orthorhombic BeCs$_2$GeO$_4$ [Fddd]
functional: r2SCAN
electron effective mass m*: 0.43 m0